Calculated properties

According to r2SCAN on r2SCAN+rVV10 geometries, a C atom (bonded to 3 H and Si; one of 3 alike) of intact adsorbed SiMe3Cl on bare amorphous InGaZnO4 (coverage 0.86 per nm²) (remark: one small patch, and a learned potential made the glass; at best metastable, as a reacted form is lower) has a Bader charge of C (ground state) of -0.81 e, a Bader charge of C (with the core hole, counting its charge) of -1.45 e, an adsorbate's gain of Bader electrons with the core hole (which overstates the charge transfer) of 0.08 and a range of the initial-state C 1s shifts over the like atoms (highest less lowest) of 0.30 eV.
According to r2SCAN, a pair made of a C-on-O substitution and a N-on-O substitution in cubic In2O3 (charge +3, atom: C with 1 N at 1.29 Å, 2 O at 1.33 to 1.36 Å and 1 In at 2.60 Å, part of the defect) has a Bader charge of C (ground state) of 1.95 e.